β-silicon nitride, nitrogen vacancy, charge -2, spin 1/2, on the N site with 3 Si at a mean 1.74 Å, about Cs symmetry, nucleus: N with 3 Si at 1.71 to 1.81 Å, 3.79 Å from the atom with the most spin, mean of 2 alike by HSE06 -> a_iso(¹⁴N) 3.83 MHz, ¹⁴N anisotropic hyperfine constant b (A∥ = a + 2b) 0.45 MHz, ¹⁴N NQCC -2.37 MHz, η_EFG 0.21, Voronoi atomic spin population ρ 0.014 electrons, atomic s spin population ρs (PAW sphere) 0.001 electrons
wurtzite AlN (space group P63mc), P on Al's site, charge -3, spin 1/2, about C1 symmetry, nucleus: N with 4 Al at 1.85 to 1.94 Å, 3.07 Å from the atom with the most spin by PBEsol on HSE06 geometries (remark: this charge is never the stable one) -> a_iso(¹⁴N) 14.6 MHz, ¹⁴N anisotropic hyperfine constant b (A∥ = a + 2b) 1.73 MHz, ¹⁴N NQCC -0.27 MHz, Voronoi atomic spin population ρ 0.041 electrons
wurtzite gallium nitride (space group P6_3mc), substitutional arsenic on the gallium site, charge +1, spin 1/2, about C3v symmetry, nucleus: N with 1 As at 1.91 Å and 3 Ga at 1.99 to 2.01 Å, 3.36 Å from the atom with the most spin, mean of 3 alike by DD-PBE0 on HSE06 geometries (remark: this charge is never the stable one) -> a_iso(¹⁴N) 48.2 MHz, ¹⁴N anisotropic hyperfine constant b (A∥ = a + 2b) 5.36 MHz, ¹⁴N NQCC 1.85 MHz, Voronoi atomic spin population ρ 0.109 electrons
sinoite (disilicon dinitride oxide), vacancy–vacancy defect pair (V_Si–V_O), charge -1, spin 1/2, about C1 symmetry, nucleus: N with 2 Si at 1.63 Å, 3.05 Å from the atom with the most spin by HSE06 -> a_iso(¹⁴N) 10.6 MHz, ¹⁴N anisotropic hyperfine constant b (A∥ = a + 2b) 1.99 MHz, Voronoi atomic spin population ρ 0.039 electrons, atomic s spin population ρs (PAW sphere) 0.004 electrons, atomic p spin population ρp (PAW sphere) 0.026 electrons